Calculated properties

RuIrNi2Al4 (Pmm2, #25), (001) biaxial strain, ε = +1.5%; PET-OMat-S (machine-learned potential); elastic strain energy: 5.972 meV per atom; average in-plane normal stress (+ tensile, − compressive): 4.787 GPa
TaSSe, 2D slab, +3% uniaxial strain along the shortest lattice vector; LDA; density of states within about 0.2 eV of the Fermi energy: 0.796 states/eV per atom; elastic strain energy: 8.226 meV per atom; in-plane uniaxial stress (+ tensile, − compressive): 2.763 N/m